[DFT (r2SCAN)] FrCsAt2 (P4/mmm), -0.8% biaxial strain in the (001) plane: out-of-plane strain normal to (001) = 0.457 %